DFT results

DFT-r2SCAN run on cubic BaPbTe2 [Fd-3m, No. 227] finished: bulk elastic modulus = 36 GPa
r2SCAN+U, at the ground state's structure run on orthorhombic CaLuYO4 [Pnma, No. 62] finished: estimated energy separation from the Ce³⁺ 5d state to the conduction band minimum = 0.49 eV
r2SCAN+rVV10 run on rhombohedral Ca7Cd4Sb4Te5 [R-3m, No. 166] finished: formation energy from the elements = -1.25 eV atom⁻¹
DFT-PBEsol run on SrCu6HgIn6O14 [R-3] finished: density = 6.57 g/cc, formation energy with respect to competing phases = 44 meV per atom
the study of adsorption in HSE06+D4 (starting from r2SCAN's structures) run on monoclinic YPaO4 (001) [C2/m, No. 12] finished: energy of adsorption of H2O from the D4-corrected HSE06 hybrid functional = -0.71 eV
DFT-HSE06 run on orthorhombic ZrO2 [Pbcn, No. 60] finished: calculated Eg = 5.96 eV; vs measured: ZrO2 (phase not stated): band gap 5.7 eV (approximate)
DFT-r2SCAN run on orthorhombic Sr5NiCu4 (041) [Cmcm, No. 63], without spin polarization finished: E_surf = 0.42 J m⁻²
r2SCAN+rVV10 run on monoclinic Pt2Sb3Te [Pm, No. 6] finished: shear modulus = 46 GPa, tensile modulus = 120 GPa
an estimate of Ce³⁺'s light (r2SCAN+U ΔSCF and a learned potential's force constants) run on monoclinic Ba2Ca3Si2N6 [C2/m, No. 12] finished: estimated Stokes shift for trivalent cerium = 0.28 eV, predicted full width at half maximum of each of the two Ce³⁺ emission sub-bands at room temperature = 220 meV
r2SCAN+rVV10 run on tetragonal BaAc3SbTe3 [P4/mmm, No. 123] finished: formation energy from the elements = -1.80 eV atom⁻¹
DFT-HSE06 run on rhombohedral Te4O9 [R-3, No. 148] finished: calculated Eg = 3.60 eV
DFT-r2SCAN run on tetragonal ordered MoGe1.5Si0.5 [P4mm, No. 99] finished: V/N = 14.6 Å³/atom
HSE06, as a correction to r2SCAN+rVV10 run on MgB7 [Imma], (010) surface (remark: from the mean of two faces 0.5 eV apart) finished: HSE06 ionization potential of the most stable surface = 4.81 eV, EA (HSE06) = 2.66 eV
DFT-r2SCAN run on hexagonal Pt4Sn5 [P63/mmc, No. 194] finished: V/N = 21.1 Å³/atom
DFT-r2SCAN run on Mg25Al2O28 [R-3m], (10-14) surface finished: E_surf = 1.58 J m⁻²
DFT-PBEsol run on monoclinic Bi2Si2O7 (20-1) [C2/m, No. 12] finished: E_surf = 0.69 J m⁻²
r2SCAN, against HSE06's band edges run on rhombohedral Ba2AlNbO6 [R-3m, No. 166], F interstitial (F_i) finished: donor energy level below the bottom of the conduction band = 2.22 eV, min(ET − EV, EC − ET) for the deepest defect level = 2.00 eV, acceptor level above the VBM = 2.00 eV
DD-RSH-CAM run on normal spinel MgAl2O4 finished: calculated DD-RSH-CAM minimum direct gap minus fundamental gap = 0.00 eV
r2SCAN+rVV10 run on orthorhombic Ni4Sn3Sb [Pmm2, No. 25] finished: bulk elastic modulus = 133 GPa
LAK run on tetragonal ordered Mg0.5Zn0.5P2 [P41, No. 76] finished: formation energy from the elements = -0.44 eV atom⁻¹
r2SCAN+rVV10 run on tetragonal LiGe3P3 [I4/m, No. 87] finished: density = 3.25 g/cc, formation energy with respect to competing phases = 79 meV per atom, atomisation energy per atom = 3.62 eV atom⁻¹
r2SCAN+rVV10 run on rhombohedral ordered Ba0.5Sr0.5O (10-17) [R-3m, No. 166] finished: E_surf = 0.82 J m⁻²
DFT-PBEsol run on tetragonal Ta3Au4 (001) [I4/mmm, No. 139] finished: E_surf = 1.33 J m⁻²
DFT-r2SCAN run on monoclinic Hf3InGaN2 [P2/m, No. 10] finished: density = 11.45 g/cc, formation energy with respect to competing phases = 130 meV per atom, atomisation energy per atom = 5.98 eV atom⁻¹, electronic density of states at the Fermi level N(EF) = 0.37 per eV per atom
DFT-r2SCAN run on tetragonal Ta5W2C5 [P4/nmm, No. 129] finished: density = 15.42 g/cc, formation energy with respect to competing phases = 1 meV per atom, atomisation energy per atom = 8.39 eV atom⁻¹, electronic density of states at the Fermi level N(EF) = 0.23 per eV per atom
DFT-r2SCAN run on orthorhombic TiCoSi (210) [Pnma, No. 62] finished: E_surf = 2.37 J m⁻²
r2SCAN+rVV10 run on monoclinic Rb2GeS3 [C2/m, No. 12] finished: shear modulus = 7 GPa, tensile modulus = 19 GPa
r2SCAN+rVV10 run on ZnAlSbTe [R3m] finished: V/N = 28.7 Å³/atom
DFT-r2SCAN run on rhombohedral CoNi3Si4 [R3, No. 146] finished: formation energy from the elements = -0.41 eV atom⁻¹
r2SCAN+U run on triclinic PbLa7Cu16O32 [P1, No. 1] (remark: the magnetic order is undecided) finished: largest site-resolved magnetic moment = 0.63 μB, saturation magnetisation μ_0M_s = 0.12 T, ferromagnetic stabilization energy relative to the lowest competing magnetic order = 0.0 meV per magnetic atom
DFT-HSE06 run on trigonal Ba2CaTi3O9 [P3m1, No. 156] finished: V/N = 12.4 Å³/atom
DFT-r2SCAN run on V4Mn5Co [C2/m] finished: mean formation energy of a set of vacancies = 2.63 eV